Simulation summary

| compound | space group | case | functional | remark | result |
|---|---|---|---|---|---|
| tantalum triselenide | P21/m | electron transport | HSE06 + SOC | - | thermoelectric power (TEP) at room temperature with doping of 1e+21 per cubic centimetre -4 uV/K |
| Ge3As2Te6 | R-3m | mobile holes (h⁺) | r2SCAN + SOC | The undoped crystal's own electrons and holes change the coefficient by 10 μV/K or more up to 10¹⁸ per cm³ at 300 K, up to 10¹⁹ at 600 K and up to 10²⁰ at 900 K, and the second set's often at heavier doping and lower temperature too. Those values hang on the gap, and on giving electrons and holes the same relaxation time. r2SCAN usually makes a gap too narrow | thermoelectric power (TEP) at room temperature with doping of 1e+18 per cubic centimetre 231 uV/K; thermoelectric power (TEP) at room temperature with doping of 1e+19 per cubic centimetre 253 uV/K; thermoelectric power (TEP) at room temperature with doping of 1e+20 per cubic centimetre 131 uV/K; thermoelectric power (TEP) at room temperature with doping of 1e+21 per cubic centimetre 42 uV/K |
| 33R-SiC | R3m | holes | HSE06 + SOC | - | thermoelectric power (TEP) at room temperature with doping of 1e+18 per cubic centimetre 600 uV/K; thermoelectric power (TEP) at room temperature with doping of 1e+20 per cubic centimetre 213 uV/K; thermoelectric power (TEP) at room temperature with doping of 1e+21 per cubic centimetre 67 uV/K |
| Ag6SiO4(SO4) | I41/amd | holes | HSE06 + SOC | - | thermoelectric power (TEP) at room temperature with doping of 1e+21 per cubic centimetre 29 uV/K |
| titanium diphosphide | Pnma | electron transport | r2SCAN + SOC | The undoped crystal's own electrons and holes change the coefficient by 10 μV/K or more up to 10²¹ per cm³ at 300 K, up to 10²¹ at 600 K and up to 10²¹ at 900 K, and the second set's often at heavier doping and lower temperature too. Those values hang on the overlap, and on giving electrons and holes the same relaxation time. r2SCAN can close a real gap | thermoelectric power (TEP) at room temperature with doping of 1e+19 per cubic centimetre -5 uV/K; thermoelectric power (TEP) at room temperature with doping of 1e+20 per cubic centimetre -7 uV/K |
| Ba2AlTe4 | P21/m | mobile holes (h⁺) | r2SCAN + SOC | The undoped crystal's own electrons and holes change the coefficient by 10 μV/K or more up to 10²⁰ per cm³ at 300 K, up to 10²¹ at 600 K and up to 10²¹ at 900 K, and the second set's often at heavier doping and lower temperature too. Those values, of which some even have their sign reversed, hang on the overlap, and on giving electrons and holes the same relaxation time. r2SCAN can close a real gap. HSE06 gives these bands no gap | thermoelectric power (TEP) at room temperature with doping of 1e+21 per cubic centimetre -2 uV/K |
| Ba2Ni3O8 | C2/m | electrons | HSE06 + SOC | - | thermoelectric power (TEP) at room temperature with doping of 1e+18 per cubic centimetre -693 uV/K; thermoelectric power (TEP) at room temperature with doping of 1e+19 per cubic centimetre -494 uV/K; thermoelectric power (TEP) at room temperature with doping of 1e+20 per cubic centimetre -297 uV/K; thermoelectric power (TEP) at room temperature with doping of 1e+21 per cubic centimetre -112 uV/K |
| Cu3Ta7O19 | P63/m | holes | DFT-HSE06 | - | thermoelectric power (TEP) at room temperature with doping of 1e+18 per cubic centimetre 668 uV/K; thermoelectric power (TEP) at room temperature with doping of 1e+19 per cubic centimetre 471 uV/K; thermoelectric power (TEP) at room temperature with doping of 1e+20 per cubic centimetre 277 uV/K; thermoelectric power (TEP) at room temperature with doping of 1e+21 per cubic centimetre 110 uV/K |
| SrThBr6 | Pmma | electrons | HSE06 + SOC | - | thermoelectric power (TEP) at room temperature with doping of 1e+20 per cubic centimetre -185 uV/K; thermoelectric power (TEP) at room temperature with doping of 1e+21 per cubic centimetre -28 uV/K |
| CuAlSeS | I212121 | mobile holes (h⁺) | HSE06 + SOC | - | thermoelectric power (TEP) at room temperature with doping of 1e+18 per cubic centimetre 545 uV/K; thermoelectric power (TEP) at room temperature with doping of 1e+19 per cubic centimetre 352 uV/K; thermoelectric power (TEP) at room temperature with doping of 1e+20 per cubic centimetre 192 uV/K; thermoelectric power (TEP) at room temperature with doping of 1e+21 per cubic centimetre 103 uV/K |
| BaAl2Se4 | Cccm | electron transport | r2SCAN + SOC | - | thermoelectric power (TEP) at room temperature with doping of 1e+21 per cubic centimetre -34 uV/K |
| C11H8Cl2N2OZn | C2/c | electrons | r2SCAN + SOC | The electrons are so heavy that they may hop rather than move in bands, which the calculation assumes | thermoelectric power (TEP) at room temperature with doping of 1e+21 per cubic centimetre -93 uV/K |
| TaNiB2 | Pnma | electrons | r2SCAN + SOC | The undoped crystal's own electrons and holes change the coefficient by 10 μV/K or more up to 10²¹ per cm³ at 300 K, up to 10²¹ at 600 K and up to 10²¹ at 900 K, and the second set's often at heavier doping and lower temperature too. Those values, of which some even have their sign reversed, hang on the overlap, and on giving electrons and holes the same relaxation time. r2SCAN can close a real gap. HSE06 gives these bands no gap | thermoelectric power (TEP) at room temperature with doping of 1e+18 per cubic centimetre 2 uV/K; thermoelectric power (TEP) at room temperature with doping of 1e+19 per cubic centimetre 2 uV/K; thermoelectric power (TEP) at room temperature with doping of 1e+20 per cubic centimetre 2 uV/K |
| AsTeSe3 | P21/m | mobile holes (h⁺) | r2SCAN + SOC | The undoped crystal's own electrons and holes change the coefficient by 10 μV/K or more up to 10²¹ per cm³ at 300 K, up to 10²¹ at 600 K and up to 10²¹ at 900 K, and the second set's often at heavier doping and lower temperature too. Those values hang on the overlap, and on giving electrons and holes the same relaxation time. r2SCAN can close a real gap. HSE06 gives these bands no gap | thermoelectric power (TEP) at room temperature with doping of 1e+18 per cubic centimetre 2 uV/K; thermoelectric power (TEP) at room temperature with doping of 1e+19 per cubic centimetre 2 uV/K |
| Ba(OH)2 | P21/c | holes | HSE06 + SOC | - | thermoelectric power (TEP) at room temperature with doping of 1e+21 per cubic centimetre 99 uV/K |
| ordered Mg0.2Cd0.8Te | R3m | mobile holes (h⁺) | HSE06 + SOC | - | thermoelectric power (TEP) at room temperature with doping of 1e+21 per cubic centimetre 29 uV/K |
| FePS | P21/c | mobile holes (h⁺) | HSE06 + SOC | - | thermoelectric power (TEP) at room temperature with doping of 1e+18 per cubic centimetre 509 uV/K; thermoelectric power (TEP) at room temperature with doping of 1e+19 per cubic centimetre 313 uV/K; thermoelectric power (TEP) at room temperature with doping of 1e+20 per cubic centimetre 136 uV/K; thermoelectric power (TEP) at room temperature with doping of 1e+21 per cubic centimetre 66 uV/K |
| ordered MgTe0.8Se0.2 | P3m1 | mobile holes (h⁺) | r2SCAN + SOC | - | thermoelectric power (TEP) at room temperature with doping of 1e+18 per cubic centimetre 386 uV/K; thermoelectric power (TEP) at room temperature with doping of 1e+19 per cubic centimetre 191 uV/K; thermoelectric power (TEP) at room temperature with doping of 1e+20 per cubic centimetre 75 uV/K; thermoelectric power (TEP) at room temperature with doping of 1e+21 per cubic centimetre 44 uV/K |
| SnAs4Se7 | P-3m1 | holes | HSE06 + SOC | - | thermoelectric power (TEP) at room temperature with doping of 1e+21 per cubic centimetre 44 uV/K |
| ordered HgGe0.5Si0.5As2 | I-4 | electron transport | HSE06 + SOC | - | thermoelectric power (TEP) at room temperature with doping of 1e+18 per cubic centimetre -72 uV/K; thermoelectric power (TEP) at room temperature with doping of 1e+19 per cubic centimetre -30 uV/K |
| Bi2MgF12 | P-1 | mobile holes (h⁺) | HSE06 + SOC | The holes are so heavy that they may hop rather than move in bands, which the calculation assumes | thermoelectric power (TEP) at room temperature with doping of 1e+18 per cubic centimetre 730 uV/K; thermoelectric power (TEP) at room temperature with doping of 1e+19 per cubic centimetre 532 uV/K; thermoelectric power (TEP) at room temperature with doping of 1e+20 per cubic centimetre 334 uV/K; thermoelectric power (TEP) at room temperature with doping of 1e+21 per cubic centimetre 145 uV/K |
| Ba6Nb2O11 | P1 | electron transport | HSE06 + SOC | - | thermoelectric power (TEP) at room temperature with doping of 1e+18 per cubic centimetre -624 uV/K; thermoelectric power (TEP) at room temperature with doping of 1e+19 per cubic centimetre -426 uV/K; thermoelectric power (TEP) at room temperature with doping of 1e+20 per cubic centimetre -234 uV/K; thermoelectric power (TEP) at room temperature with doping of 1e+21 per cubic centimetre -83 uV/K |
| strontium orthostannate | Cmce | mobile holes (h⁺) | HSE06 + SOC | - | thermoelectric power (TEP) at room temperature with doping of 1e+18 per cubic centimetre 735 uV/K; thermoelectric power (TEP) at room temperature with doping of 1e+19 per cubic centimetre 537 uV/K; thermoelectric power (TEP) at room temperature with doping of 1e+20 per cubic centimetre 342 uV/K; thermoelectric power (TEP) at room temperature with doping of 1e+21 per cubic centimetre 169 uV/K |
| Cu3VTe3S | R3m | electron transport | HSE06 + SOC | - | thermoelectric power (TEP) at room temperature with doping of 1e+18 per cubic centimetre -666 uV/K; thermoelectric power (TEP) at room temperature with doping of 1e+19 per cubic centimetre -469 uV/K; thermoelectric power (TEP) at room temperature with doping of 1e+20 per cubic centimetre -279 uV/K; thermoelectric power (TEP) at room temperature with doping of 1e+21 per cubic centimetre -126 uV/K |
| double perovskite La2MgGeO6 | - | electron transport | HSE06 + SOC | - | thermoelectric power (TEP) at room temperature with doping of 1e+18 per cubic centimetre -577 uV/K; thermoelectric power (TEP) at room temperature with doping of 1e+19 per cubic centimetre -379 uV/K; thermoelectric power (TEP) at room temperature with doping of 1e+20 per cubic centimetre -189 uV/K; thermoelectric power (TEP) at room temperature with doping of 1e+21 per cubic centimetre -48 uV/K |
| CaBi2Se4 | R-3m | mobile holes (h⁺) | HSE06 + SOC | - | thermoelectric power (TEP) at room temperature with doping of 1e+21 per cubic centimetre 18 uV/K |
| Ta2NiSe7 | C2/m | electron transport | HSE06 + SOC | - | thermoelectric power (TEP) at room temperature with doping of 1e+18 per cubic centimetre -6 uV/K; thermoelectric power (TEP) at room temperature with doping of 1e+19 per cubic centimetre -6 uV/K; thermoelectric power (TEP) at room temperature with doping of 1e+20 per cubic centimetre -7 uV/K |
| CaInBr3 | Cmcm | mobile holes (h⁺) | r2SCAN + SOC | - | thermoelectric power (TEP) at room temperature with doping of 1e+21 per cubic centimetre 57 uV/K |
| cubic perovskite CsYbF3 | Pm-3m | holes | HSE06 + SOC | The holes are so heavy that they may hop rather than move in bands, which the calculation assumes | thermoelectric power (TEP) at room temperature with doping of 1e+20 per cubic centimetre 477 uV/K; thermoelectric power (TEP) at room temperature with doping of 1e+21 per cubic centimetre 282 uV/K |
| inverse spinel magnesium orthostannate | Imma | mobile holes (h⁺) | HSE06 + SOC | - | thermoelectric power (TEP) at room temperature with doping of 1e+18 per cubic centimetre 795 uV/K; thermoelectric power (TEP) at room temperature with doping of 1e+19 per cubic centimetre 597 uV/K; thermoelectric power (TEP) at room temperature with doping of 1e+20 per cubic centimetre 400 uV/K; thermoelectric power (TEP) at room temperature with doping of 1e+21 per cubic centimetre 210 uV/K |
| La3CuSiS7 | P63 | electron transport | r2SCAN + SOC | - | thermoelectric power (TEP) at room temperature with doping of 1e+21 per cubic centimetre -17 uV/K |
| Ca6GeO8 | Fm-3m | mobile holes (h⁺) | HSE06 + SOC | - | thermoelectric power (TEP) at room temperature with doping of 1e+18 per cubic centimetre 768 uV/K; thermoelectric power (TEP) at room temperature with doping of 1e+19 per cubic centimetre 570 uV/K; thermoelectric power (TEP) at room temperature with doping of 1e+20 per cubic centimetre 372 uV/K; thermoelectric power (TEP) at room temperature with doping of 1e+21 per cubic centimetre 182 uV/K |